interstitial-type H defect near the boundary of non-crystalline ZrO2 on non-crystalline Al2O3, 4.7 Å inside a-Al2O3 from interface 2, coordinated by 1 O (q = +1) or 2 Al (q = -1) by hybrid DFT (HSE06) (remark: one site in one model; one charge is only metastable; its depth differs with its charge; this method missed its lab check) → +1/0 trap level above the valence band edge of amorphous ZrO2 5.52 eV, CTL (+1/0) depth below the a-ZrO2 CBM -0.45 eV, +1/0 trap level above the valence band edge of amorphous Al2O3 5.28 eV, CTL (+1/0) depth below the a-Al2O3 CBM 0.16 eV